crystal & symmetry & system & functional & remark & result & measured \\
\hline
MoPt2 & Immm & (001) surface, 16.5 Å film & PET-OMAD-S (machine-learned potential) & - & E$_{surf}$ 2.41 J/m^2 & - \\
sodium zinc antimonide & P4/nmm & copper incorporated on the zinc sublattice (CuZn), 1 out of 8 & PET-OMat-S (machine-learned potential) & - & energy of substitution 0.25 eV & - \\
rh-diindium trioxide(0001) slab & - & 9.8 Å thin film & PBEsol+D3(BJ) & - & VBM depth below vacuum 6.63 eV & In2O3 (Ia-3): ionisation energy 8.15 eV \\
lithium gallium ditelluride & - & (11$\bar{2}$0) slab, ≈11-Å-thick layer, indices in the ordered crystal's lattice basis & r2SCAN meta-GGA & - & conduction band minimum below the vacuum level 4.40 eV & - \\
Ga$_{5}$InP$_{3}$As$_{3}$ & Cm & - & GFN1-xTB (tight binding) & - & volume per atom 23.4 Å^3/atom & - \\
InGa2Al5N8 & P-42m & Hg substituting for Al (site 2 of 2), 1 in 10 & PET-OMat-S (machine-learned potential) & - & energy of substitution 6.74 eV & - \\
iron monoboride & - & (010) slab, with a thickness of about 7 Å & WC & - & theoretical band gap E$_{g}$ 0.00 eV & - \\
TiVNb$_{2}$N$_{4}$ & P$\bar{3}$m1 & neutral niobium-on-vanadium antisite defect (Nb$_\text{V}$), supercell size: 32 atoms & DFT (PBE) & - & DOS near E$_{F}$ (about ±0.4 eV) 0.510 states/eV per atom & - \\
SnSiC$_{2}$ & P$\bar{4}$m2 & boron incorporated on the carbon sublattice (BC), 1 out of 16 & DFT (PBE) & - & lattice parameter a 3.330 Å; unit cell dimension c 4.809 Å; average bond length at the dopant site (4 nearest neighbors) 2.103 Å; atomic volume change ΔΩ/Ω$_{0}$ 1.166 % & - \\
Sn$_{5}$MgO$_{6}$ & Pmm2 & isolated sheet, 1 ML & r²SCAN+D3(BJ) & - & E$_{form}$ -1.48 eV atom⁻¹ & - \\
AlMoGe & P3$_{2}$12 & - & DFT (PBE) & - & E$_{form}$ -0.23 eV atom⁻¹ & - \\
B3 beryllium telluride(110) slab & - & 17.8 Å thin film & revPBE & - & conduction band minimum below the vacuum level 3.52 eV & - \\
hieratite (KSF) & - & (110) facet, 11.4 Å thin film & HSEsol & - & VBM depth below vacuum 9.95 eV & - \\
MnSiSb2 & P3m1 & (11-20) surface, 4.0 Å film & vdW-DF2 & doubtful: it includes the strain energy of another functional's geometry & E$_{surf}$ 0.48 J/m^2 & - \\
GeSi$_{2}$ & P3m1 & phosphorus incorporated on the silicon sublattice (PSi) (next to 4 Si), 1 out of 36 & PET-MAD-S 1.6 (machine-learned potential) & - & energy of substitution 0.13 eV & - \\
AlGaO$_{3}$ & R32 & neutral gallium vacancy (VGa), 40-atom supercell, referenced to the pure elements & BLYP & doubtful: it includes the strain energy of another functional's geometry & energy of formation 7.96 eV & - \\